Within PBE+D3(BJ), a nanosheet of Bi2Sb4Se2Te7 (C2/m) (1 layer thick) is found to have a calculated smallest direct gap of 0.847 eV.

Within DFT-PBE, a (010) slab of CuSe2 (copper diselenide) (Pnnm) (18.7 Å thick film) is found to have a surface energy γ of 0.14 J/m^2.

coesite (SiO2) (C2/c) was studied in SevenNet-0 (machine-learned potential), where its heat of formation equals -2.81 eV/atom. When it is measured, the formation enthalpy is -905.59 kJ/mol (coesite, 298 K).

Within DFT-PBE, a (100)-oriented Al5Mn2 surface (P4/mbm) (4.4 Å thick film) is found to have a surface energy γ of 1.62 J/m^2.

Within DFT-PBE, InGaAl2 (Pm) is found to have a D(E) averaged from about 0.4 eV below to about 0.4 eV above EF of 0.391 states/eV per atom.

Within DFT-PBE, a (001)-oriented ordered Hf0.25Zr0.75O2 surface (Immm) (10.4 Å thick film) is found to have a surface energy γ of 1.01 J/m^2.

Within DFT (LDA), C substituting for Ge (next to 1 Si and 3 Sn) in Si2GeSn (P3m1) (1 in 8) is found to have an energy of substitution of 1.54 eV.

Within DFT-PBE, a neutral Ge monovacancy in ordered Ge0.25Si0.75 (P-4m2) (periodic cell with 64 atoms) is found to have a calculated HOMO-LUMO gap of 0.000 eV.